When Cs2AgVS4 [Fddd] is calculated with PBE, the ΔH_f is -1.01 eV atom⁻¹.
When Na2CoO3 [Cmcm] is calculated with HSE06, the ΔH_f is -1.27 eV atom⁻¹.
We ran PBEsol on CaLu2O4 [Cmcm] and found that its ΔH_f is -3.41 eV atom⁻¹.
When Li2BaPd [P4/nmm] is calculated with PBE, the ΔH_f is -0.24 eV atom⁻¹.
When Ca2MgSb2 [P4/mbm] (NM calculation) is calculated with r2SCAN, the ΔH_f is -0.83 eV atom⁻¹.
We ran r2SCAN on OsOF3 [Aem2] and found that its ΔH_f is -1.74 eV atom⁻¹.
When cubic CaHfF6 is calculated with PBE, the ΔH_f is -3.87 eV atom⁻¹.
We ran PBE on MnUO4 [Imma] and found that its ΔH_f is -2.54 eV atom⁻¹.
We ran PBE on BaZrF6 [R-3] and found that its ΔH_f is -3.82 eV atom⁻¹.
We ran r2SCAN on Ta2OsB2 [P4/mbm] and found that its ΔH_f is -0.70 eV atom⁻¹.
When corundum-type Co2O3 (NM calculation) is calculated with PBE, the ΔH_f is -1.04 eV atom⁻¹.
When BiMn3Cr4O12 [Im-3] is calculated with r2SCAN+U, the ΔH_f is -2.12 eV atom⁻¹.
We ran r2SCAN on Li8Sb2O8(O2) [P-1] and found that its ΔH_f is -1.87 eV atom⁻¹.
We ran r2SCAN on LuSbO4 [P-1] and found that its ΔH_f is -2.60 eV atom⁻¹.
When NiFeBr2Cl2 [Imma] is calculated with r2SCAN+U, the ΔH_f is -0.93 eV atom⁻¹.
When Zr2Si [I4/mmm] is calculated with r2SCAN, the ΔH_f is -0.73 eV atom⁻¹. In experiments on Zr2Si (I4/mcm), the formation enthalpy is -210 kJ/mol (298 K).